FeRu (space group C2/m) was studied in SevenNet-l3i5 (machine-learned potential), where its cell volume per atom equals 12.3 Å³ per atom.